GaLi2MnSe4 (P2/m), spins ferromagnetic by LDA → average DOS within approximately ±0.4 eV of the Fermi level 0.328 states/eV per atom, spin polarisation of the electronic states near the Fermi level 13.83 %, largest atomic spin magnetic moment 3.544 μ_B
AlGa2HfZn3 (P1) by vdW-DF → average DOS within approximately ±0.4 eV of the Fermi level 0.273 states/eV per atom
ordered InAs0.5P0.5 (P4/nmm) by r²SCAN → average DOS within approximately ±0.4 eV of the Fermi level 0.436 states/eV per atom
Fe6CoMn2Ni3 (P4mm) by r²SCAN → average DOS within approximately ±0.4 eV of the Fermi level 0.785 states/eV per atom, spin polarisation of the electronic states near the Fermi level -27.01 %, largest atomic spin magnetic moment 2.871 μ_B
Au2Cu (Cmmm) by WC → average DOS within approximately ±0.4 eV of the Fermi level 0.286 states/eV per atom
TaSe5 (Cmcm), at 4.5 GPa by HISS → average DOS within approximately ±0.4 eV of the Fermi level 0.241 states/eV per atom
LaLu5Ni2Ru4 (I4/mmm) by vdW-DF-cx → average DOS within approximately ±0.4 eV of the Fermi level 0.514 states/eV per atom
AsPd2 (Cmc21), -1.2% biaxial strain in the (001) plane by r2SCAN+rVV10 → average DOS within approximately ±0.4 eV of the Fermi level 0.358 states/eV per atom
Mg7CuO8 (R-3m) by mBEEF → average DOS within approximately ±0.4 eV of the Fermi level 0.162 states/eV per atom, spin polarisation of the electronic states near the Fermi level -99.99 %, largest atomic spin magnetic moment 0.655 μ_B
Nb2PtS6 (P-1), Cm order by rev-vdW-DF2 → average DOS within approximately ±0.4 eV of the Fermi level 0.451 states/eV per atom, relative energy E_rel (reference: C2/m ordering) 0.002 meV/atom
HfIr8Mg3 (P3m1) by MS-B86bl → average DOS within approximately ±0.4 eV of the Fermi level 0.627 states/eV per atom
Al4Ir4Mn2NiPtZr4 (I-42m) by GGA-PBEsol → average DOS within approximately ±0.4 eV of the Fermi level 0.507 states/eV per atom
Mo4ReS6Te4 (R3m), at 1 GPa by r2SCAN-L → average DOS within approximately ±0.4 eV of the Fermi level 0.293 states/eV per atom
Sc2CoNiZn2 (Pmma) by TPSS → average DOS within approximately ±0.4 eV of the Fermi level 0.850 states/eV per atom
C4N4NbTa6W (Fmm2), +1% uniaxial strain along [010] by HSE12 → average DOS within approximately ±0.4 eV of the Fermi level 0.312 states/eV per atom
ordered CrTeBr0.5I0.5 (Pmm2), spins ferromagnetic by LDA → average DOS within approximately ±0.4 eV of the Fermi level 0.384 states/eV per atom, spin polarisation of the electronic states near the Fermi level 75.79 %, largest atomic spin magnetic moment 2.891 μ_B
Nb2Ru3Ti2W (P4/mmm) by r2SCAN+rVV10 → average DOS within approximately ±0.4 eV of the Fermi level 0.784 states/eV per atom
CoFePt4 (P21/m) by GGA-PBEsol → average DOS within approximately ±0.4 eV of the Fermi level 1.054 states/eV per atom, spin polarisation of the electronic states near the Fermi level -25.49 %, largest atomic spin magnetic moment 3.043 μ_B
CuS4W (P2/c), at 4 GPa by GGA-PBEsol → average DOS within approximately ±0.4 eV of the Fermi level 0.502 states/eV per atom
Co8Pt3 (C2/m) by r²SCAN → average DOS within approximately ±0.4 eV of the Fermi level 0.845 states/eV per atom, spin polarisation of the electronic states near the Fermi level -71.09 %, largest atomic spin magnetic moment 1.991 μ_B
Ni2Se3S (C2/m), C2/m order with 29% unlike pairs by rev-vdW-DF2 → average DOS within approximately ±0.4 eV of the Fermi level 0.502 states/eV per atom, relative energy taking the C2/m atomic ordering with 42% unlike-species pairs as zero -1.909 meV/atom
Nb2ReS8W (Pmm2), on the lattice of Nb2WReSe8 by r²SCAN → average DOS within approximately ±0.4 eV of the Fermi level 0.345 states/eV per atom, spin polarisation of the electronic states near the Fermi level -32.40 %, largest atomic spin magnetic moment 0.466 μ_B
Cu2HgPbS3Se (P1), P1 order with 50% unlike pairs by vdW-DF2 → average DOS within approximately ±0.4 eV of the Fermi level 0.425 states/eV per atom
CuLa3 (Pnma) by GGA-PBEsol → average DOS within approximately ±0.4 eV of the Fermi level 1.285 states/eV per atom, total energy with respect to the Cmcm structure 25.58 meV/atom